Calculated properties

La2Ir2Pd (C2/m, monoclinic) was studied in SevenNet-0 (machine-learned potential), where its highest Γ-point phonon frequency of the simulation cell equals 155.3 1/cm.
CaInSiH (P3m1, trigonal) was studied in PBEsol (remark: doubtful), where its one-third of the trace of the high-frequency dielectric tensor equals 16.61 and its directionally averaged long-wavelength refractive index equals 4.076.
BaAuSn (Imm2, orthorhombic) was studied in r2SCAN+SOC (remark: doubtful: it includes the strain energy of another functional's geometry), where its formation energy equals -0.81 eV per atom.
HfTiZr6Pd4 (I4mm, tetragonal) was studied in PBEsol, where its cell volume per atom equals 18.9 Å^3/atom.